r²SCAN run on ordered Hf0.5Ti0.5Sn2 in I422 finished: mass density = 7.882 g/cm3, average nearest-neighbor distance ⟨dNN⟩ = 2.945 angstrom, mean Hf–neighbor distance (10 nearest neighbors) = 2.950 angstrom, mean Ti–neighbor distance (10 nearest neighbors) = 2.950 angstrom
PBEsol run on CuInPd in P2_1/m finished: mass density = 10.31 g/cm3, average nearest-neighbor distance ⟨dNN⟩ = 2.665 angstrom, lattice parameter along the a axis = 3.671 angstrom, cell length b = 4.056 angstrom, c-axis lattice parameter = 6.421 angstrom, conventional-cell β = 106.5 °
r²SCAN run on Zn3Y in Pm-3m finished: mass density = 6.243 g/cm3, average nearest-neighbor distance ⟨dNN⟩ = 2.993 angstrom, lattice parameter along the a axis = 4.232 angstrom, ⟨dNN⟩ (Zn site, 12-fold coordination) = 2.993 angstrom
r2SCAN+D3(BJ) run on ZrSn2S3Se3 in R3 finished: mass density = 4.898 g/cm3, average nearest-neighbor distance ⟨dNN⟩ = 2.587 angstrom, lattice parameter along the a axis = 6.508 angstrom, c-axis lattice parameter = 18.35 angstrom, ⟨dNN⟩ (Zr site, 3-fold coordination) = 2.517 angstrom
r²SCAN run on Mn2FeIn in F-43m (remark: not the ground state) finished: mass density = 7.442 g/cm3, average nearest-neighbor distance ⟨dNN⟩ = 2.729 angstrom, lattice parameter along the a axis = 6.303 angstrom, ⟨dNN⟩ (Fe site, 8-fold coordination) = 2.729 angstrom
r²SCAN run on Fe2P-type Pt2Ge in P-62m finished: mass density = 16.55 g/cm3, average nearest-neighbor distance ⟨dNN⟩ = 2.479 angstrom, lattice parameter along the a axis = 6.720 angstrom, c-axis lattice parameter = 3.563 angstrom, mean first-shell distance at the Pt site = 2.885 angstrom [experimental value: a = 6.68, c = 3.53 Å (Fe2P type)]
r²SCAN run on CrRu2Ga in Fm-3m finished: mass density = 10.16 g/cm3, average nearest-neighbor distance ⟨dNN⟩ = 2.581 angstrom, lattice parameter along the a axis = 5.960 angstrom, ⟨dNN⟩ (Cr site, 8-fold coordination) = 2.581 angstrom
r²SCAN run on In4N3Sb in Pmm2 finished: mass density = 6.765 g/cm3, average nearest-neighbor distance ⟨dNN⟩ = 2.266 angstrom, lattice parameter along the a axis = 3.547 angstrom, cell length b = 7.977 angstrom, c-axis lattice parameter = 5.405 angstrom, ⟨dNN⟩ (N site, 4-fold coordination) = 2.204 angstrom
r²SCAN run on TaRu2Si in P4/mmm finished: mass density = 12.24 g/cm3, average nearest-neighbor distance ⟨dNN⟩ = 2.575 angstrom, lattice parameter along the a axis = 2.949 angstrom, c-axis lattice parameter = 6.418 angstrom, ⟨dNN⟩ (Ta site, 12-fold coordination) = 2.821 angstrom
r²SCAN run on HfFe5 in F-43m, ε_[110] = +3.6%, uniaxial finished: mass density = 9.340 g/cm3, average nearest-neighbor distance ⟨dNN⟩ = 2.537 angstrom, d_min(Fe–first shell) = 2.402 angstrom, maximum first-shell Fe–neighbour separation r_max = 3.014 angstrom, avg. transverse strain εT = -0.871 %
r²SCAN run on ordered Ge0.5Sn0.5O2 in Cmmm finished: mass density = 6.593 g/cm3, average nearest-neighbor distance ⟨dNN⟩ = 1.924 angstrom, lattice parameter along the a axis = 6.437 angstrom, cell length b = 6.551 angstrom, c-axis lattice parameter = 3.050 angstrom, ⟨dNN⟩ (Sn site, 6-fold coordination) = 2.046 angstrom
r²SCAN run on MnPt2Ni9 in P-3m1 finished: mass density = 11.49 g/cm3, average nearest-neighbor distance ⟨dNN⟩ = 2.528 angstrom, lattice parameter along the a axis = 5.094 angstrom, c-axis lattice parameter = 6.261 angstrom, mean Mn–neighbor distance (12 nearest neighbors) = 2.545 angstrom, mean Pt–neighbor distance (12 nearest neighbors) = 2.553 angstrom
r²SCAN run on Li3PSe4 in I-42m finished: mass density = 3.315 g/cm3, average nearest-neighbor distance ⟨dNN⟩ = 2.349 angstrom, lattice parameter along the a axis = 5.927 angstrom, c-axis lattice parameter = 10.48 angstrom, ⟨dNN⟩ (Li site, 4-fold coordination) = 2.571 angstrom
r²SCAN run on CdTlAsSe in R3m finished: mass density = 6.532 g/cm3, average nearest-neighbor distance ⟨dNN⟩ = 2.665 angstrom, lattice parameter along the a axis = 4.391 angstrom, c-axis lattice parameter = 21.50 angstrom, ⟨dNN⟩ (Tl site, 4-fold coordination) = 2.697 angstrom
r²SCAN run on CrAu5 in P4/mmm (remark: not the ground state) finished: mass density = 16.63 g/cm3, average nearest-neighbor distance ⟨dNN⟩ = 2.849 angstrom, lattice parameter along the a axis = 2.944 angstrom, c-axis lattice parameter = 11.94 angstrom, ⟨dNN⟩ (Au site, 12-fold coordination) = 2.915 angstrom
r²SCAN run on AgPO3 in C2/m finished: mass density = 5.673 g/cm3, average nearest-neighbor distance ⟨dNN⟩ = 1.822 angstrom, lattice parameter along the a axis = 4.651 angstrom, cell length b = 7.881 angstrom, c-axis lattice parameter = 6.405 angstrom, conventional-cell β = 111.3 °